Simulation summary

compound & space group & system & functional & remark & result \\
\hline
W3MoS4Se4 & Pm & +1.5% uniaxial strain along [010], other dimensions held & PBE+D3(BJ) & - & theoretical direct gap E$_g$,dir 1.246 eV \\
tetragonal ZrGeO$_4$ (zirconium orthogermanate) & #115 & - & PBE & doubtful & m$_h$* (harmonic average over directions) 1.507 mₑ \\
rhombohedral Al$_7$N$_4$P$_3$ & #160 & - & PET-MAD-S 1.6 (machine-learned potential) & - & minimum optical phonon frequency ω$_{min}$ at the Γ point (imaginary modes negative) 63.43 cm^-1 \\
orthorhombic Ag$_3$Cu$_3$Sn$_2$ & #25 & - & PET-OMAD-S (machine-learned potential) & - & ΔH$_f$ 0.02 eV atom⁻¹ \\
cubic Sr$_2$HfSiO$_6$ & #225 & - & PBEsol & - & K$_0$ 197 GPa \\
orthorhombic SrMnTiSe$_4$ & #74 & +3% biaxial (001) strain at constant perpendicular cell length & PBEsol & - & mean nearest-neighbour distance 2.610 Å; shortest Ti–neighbor distance in the first coordination shell 2.547 Å; maximum first-shell bond length around titanium 2.685 Å \\
rhombohedral MgZnGe$_2$O$_6$ & #146 & +0.8% strain applied along the [0001] axis & HSE06@PBE & - & theoretical direct gap E$_g$,dir 4.908 eV \\
cubic NaLaHf$_2$O$_6$ & #225 & - & PBE & - & average volume per atom 13.8 Å³ per atom \\